Pb2ThO4 in I4/mmm, no. 139; r²SCAN; theoretical density: 9.16 g cm⁻³; decomposition energy ΔEd (compound minus competing phases): 33 meV/atom; cohesive energy of the solid: 5.75 eV per atom
anhydrous lithium hydroxide in P4/nmm, no. 129; GGA-PBE; theoretical density: 1.36 g cm⁻³; decomposition energy ΔEd (compound minus competing phases): -72 meV/atom; cohesive energy of the solid: 3.89 eV per atom; vs measured: density 1.5 g/cm³ (298 K), cohesive energy 263.68 kcal/mol (single crystal, 0 K)
LiZrRhPb in F-43m, no. 216, temperature: 300, doping: 20; a constant relaxation time in r2SCAN with spin-orbit coupling; thermopower at 300 K for electron doping of 10²⁰ cm⁻³ within the constant scattering time approximation: -321 μV/K; Seebeck coefficient at 300 K and a hole concentration of 10²⁰ cm⁻³ in the constant relaxation time approximation: 314 μV/K
potassium hexafluoroniobate(V) in Fm-3m, no. 225; DD-r2SCANH with spin-orbit coupling; minimum direct energy gap less the fundamental gap with the dielectric-dependent hybrid DD-r²SCANH: 0.00 eV
CsMnF4 in R-3, no. 148; GGA-PBE; E_form: -2.61 eV per atom
Cs4PdPb4Te in C2/m, no. 12; r2SCAN+rVV10; E_form: -0.61 eV per atom
LiCuS in P4/nmm; HSE; calculated electronic band gap: 2.51 eV; vs measured: LiCuS (phase not stated): optical gap 2.0 eV (indirect transition assumed, sputtered film, optical transmission and reflection)
MgNiO(SO4) in C2/c, no. 15; r2SCAN+U; volume per atom: 11.0 A^3/atom